Simulation summary

crystal; space group; functional; 4d-projected electron count per Nb site in the occupied bands; centre of gravity of the occupied Nb 4d states with respect to the Fermi energy [eV]; 4d-projected electron count per Pd site in the occupied bands; centre of gravity of the occupied Pd 4d states with respect to the Fermi energy [eV]; 5d-projected electron count per Pt site in the occupied bands; centre of gravity of the occupied Pt 5d states with respect to the Fermi energy [eV]
Nb5Pd4Pt; #123; r2SCAN meta-GGA; 4.2; -2.27; 9.1; -3.72; 8.8; -4.23